{"formula": "PtGeTe", "sg": "P213", "xc": "PBEsol0", "calculated E_gap [eV]": 1.2}
{"formula": "NaIF2", "sg": "P63/mmc", "xc": "DD-r²SCANH+SOC", "calculated E_gap [eV]": 3.5}
{"formula": "trigonal Sn2TiS2Se4", "sg": "P-3m1, no. 164", "case": "+3% biaxial strain in (0001), no Poisson relaxation", "xc": "CAM-B3LYP", "calculated E_gap [eV]": 3.4}
{"formula": "orthorhombic TaW4Ti", "sg": "Cmm2, no. 35", "xc": "hybrid DFT (HSE06)", "calculated E_gap [eV]": 0.0}
{"formula": "AuCoO2", "sg": "R-3m", "xc": "M05", "calculated E_gap [eV]": 2.2}
{"formula": "hexagonal Cu3O", "sg": "P6322, no. 182", "case": "lattice fixed to that of Cu3N", "xc": "LDA (VWN)", "calculated E_gap [eV]": 0.0}
{"formula": "orthorhombic ordered Mg0.25Zn0.75S0.5Se0.5", "sg": "Fmm2, no. 42", "case": "lattice fixed to that of MgCd3S2Se2", "xc": "hybrid DFT (HSE06)", "calculated E_gap [eV]": 2.2}
{"formula": "Au2HgSiSSe3", "sg": "Cm", "case": "on the lattice of Ag2HgSiSSe3", "xc": "DFT (PBEsol)", "calculated E_gap [eV]": 0.2}
{"formula": "orthorhombic InB3AsBi3", "sg": "Amm2, no. 38", "xc": "HISS", "calculated E_gap [eV]": 0.2}
{"formula": "monoclinic Ge2BiGaTe5", "sg": "Cm, no. 8", "case": "lattice fixed to that of Ge2BiSbTe5", "xc": "DFT (PBEsol)", "remark": "doubtful: the gap is so narrow that the bands may be crossed or inverted", "calculated E_gap [eV]": 0.1}
{"formula": "orthorhombic ordered Sn0.125Si0.875", "sg": "Pmm2, no. 25", "case": "lattice fixed to that of GeSi7", "xc": "hybrid DFT (HSE06)", "calculated E_gap [eV]": 0.7}
{"formula": "orthorhombic ScV5", "sg": "Cmmm, no. 65", "xc": "vdW-DF", "calculated E_gap [eV]": 0.0}